Within transition-state theory on r2SCAN+rVV10, the etch step (*Ge)SiCl3 + Cl(g) → *Ge• + SiCl4(g) (Cl• breaking the last Si-Ge back bond, from the Si side; once the site has reacted with 2 Cl2) on Si0.5Ge0.5(100)-(2×1), with one Cl on each dimer atom (at a site where one Si atom starts bonded to Cl at 2.07, Cl at 2.07, Cl at 2.09, Cl at 2.68, Ge at 2.55 Å, 1.22 nm² cell) (remark: this method missed its lab check on barriers; includes the strain of a crowded layer; one random arrangement of the alloy; semilocal DFT tends to lower or remove radicals' barriers) is found to have a log10 of the rate coefficient in s⁻¹ for crossing the activation barrier from the adsorbed state, 25 °C of 5.8, a log10 of the rate coefficient in s⁻¹ for crossing the activation barrier from the adsorbed state, 250 °C of 8.7 and a log10 of the rate coefficient in s⁻¹ for crossing the activation barrier from the adsorbed state, 600 °C of 10.2.
Within transition-state theory on rev-vdW-DF2//r2SCAN+rVV10, the etch step (*O)3SiF + HF(g) + HF(g) → (*O)2SiF2 + *OH + HF(g) (HF breaking the Si-O back bond, with a second HF as the proton's relay) on α-cristobalite SiO2(101) with 4.9 single silanols per nm² (1.63 nm² cell) (remark: r2SCAN+rVV10 missed its lab check on barriers) is found to have a log10 of the rate coefficient in s⁻¹ for crossing the activation barrier from the adsorbed state, 25 °C of -11.3, a log10 of the rate coefficient in s⁻¹ for crossing the activation barrier from the adsorbed state, 250 °C of -1.3 and a log10 of the rate coefficient in s⁻¹ for crossing the activation barrier from the adsorbed state, 600 °C of 3.9.